HISS run on a-HfO2/a-In2O3 interface with a nearby oxygen vacancy, a-In2O3 side, 3.7 Å from interface 1, site with 3 In nearest neighbors (remark: one site in one model; one charge is only metastable; the glass itself may hold the carrier; a lower structure may be missing; the same calculation in HSE06 missed its lab check) finished: thermodynamic transition level ε(+2/+1) relative to the valence band maximum of amorphous In2O3 = 3.01 eV